When Hf2Sn3S10 (P-3m1) (under +5.4% shear between [11-20] and [0001]) is calculated with DD-r2SCANH+SOC, the calculated smallest direct gap is 2.751 eV. When NaLiCdO2 (P3m1) is calculated with r²SCAN, the E_f is -1.50 eV per atom. When 2H-silicon carbide (P63mc) (under +1.5% shear between [1-100] and [0001]) is calculated with PET-OMAD-S (machine-learned potential), the strain energy is 1.128 meV per atom and the stress in shear is 2.327 GPa. When TiSe2Br2 (C2/m) is calculated with PET-OMAD-S+D3(BJ) (machine-learned potential), the bulk modulus is 33 GPa. When TaNi5 (P-62m) (-4.5% uniaxial strain along [0001], other dimensions held) is calculated with r²SCAN, the mean nearest-neighbour (NN) spacing is 2.420 angstrom, the shortest Ni nearest-neighbour distance is 2.401 angstrom and the distance from nickel to the furthest atom in its first coordination sphere is 2.773 angstrom. When PdAu2Cu9 (P-3m1) is calculated with r2SCAN+SOC, the volume is 12.8 A^3/atom. When GdYO2F2 (C2/m) is calculated with LDA, the calculated VBM–CBM gap is 3.44 eV. When Hf4IrAu (P4/mmm) (uniaxial strain ε = +3% along [001]) is calculated with HSE06 (remark: doubtful), the strain energy is 5.707 meV per atom.